Computed values

the reaction MoOF4* → MoOF3* + F* on Mo(110) precovered with 23.2 B per nm², 1.12 nm² cell; harmonic transition-state theory on optB88-vdW//rev-vdW-DF2 (remark: the same calculation in rev-vdW-DF2 missed its lab check on clean surfaces' barriers; DFT didn't follow the whole path; may be too fast, as any rise to the separated fragments isn't counted); log10 of the forward rate constant in s⁻¹ at 200 °C 10.7; log10 of the forward rate constant in s⁻¹ at 300 °C 10.9; log10 of the forward rate constant in s⁻¹ at 400 °C 11.1; log10 of the reactive sticking coefficient at 300 °C -0.2
cleavage of hydrogen from surface-bound CH3C(C)CH2, with CH3C(C)CH and H both staying adsorbed, on Mo5Si3(110) terminated by silicon; harmonic transition-state theory on optB88-vdW//rev-vdW-DF2 (remark: the same calculation in rev-vdW-DF2 missed its lab check on barriers); log10 of the forward rate constant in s⁻¹ at 200 °C 1.2; log10 of the forward rate constant in s⁻¹ at 300 °C 3.5; log10 of the forward rate constant in s⁻¹ at 400 °C 5.1; log10 of the reverse rate coefficient in s⁻¹ per surface site at 300 °C, for unit coverages of the reacting species 3.6
elementary step H2O2_ad → 2 OH_ad on Rh(111) with an O precoverage of 11.9 × 10¹⁴ atoms/cm², surface cell area 1.01 nm²; harmonic transition-state theory on r2SCAN+rVV10//rev-vdW-DF2 (remark: the same calculation in rev-vdW-DF2 missed its lab check on clean surfaces' barriers; the energy of spin polarization is rev-vdW-DF2's; the slab's lower magnetic state isn't used); log10 of the forward rate constant in s⁻¹ at 200 °C 7.2; log10 of the forward rate constant in s⁻¹ at 300 °C 8.2; log10 of the forward rate constant in s⁻¹ at 400 °C 8.9; log10 of the reverse rate coefficient in s⁻¹ per surface site at 300 °C, for unit coverages of the reacting species -2.8
reaction Cu(dmap)2* → Cu(dmap)* + dmap* on Al/Cu-terminated θ-CuAl2(101), dmap: 1-dimethylamino-2-propoxide; harmonic transition-state theory on optB88-vdW//rev-vdW-DF2 (remark: the same calculation in rev-vdW-DF2 missed its lab check on barriers; a bond is so stretched that an adsorbate may be little more than its pieces; it probably has a faster way to split); log10 of the forward rate constant in s⁻¹ at 200 °C 9.9; log10 of the forward rate constant in s⁻¹ at 300 °C 10.3; log10 of the forward rate constant in s⁻¹ at 400 °C 10.6